Calculations on a V_O+2F defect near the interface of Al2O3 on In0.5Ga0.5As(001) with an As-terminated surface (depth 1.0 Å into a-Al2O3 above interface 1, the upper In0.5Ga0.5As(001) face with As termination) with HISS (remark: one site in one model; shallow levels aren't counted) yield a stable charge state across the In0.5Ga0.5As band gap of 0.00 e.